- vanadium tin selenide (VSn$_{4}$Se$_{10}$) [C2/m], 2D form, 1-layer: rVV10 magnetic moment 0.1 μB per atom
- Cu$_{3}$GeO$_{4}$(110) slab [Pmn2$_{1}$], t$_{film}$ = 8.3 Å: HSE magnetic moment 0.1 μB per atom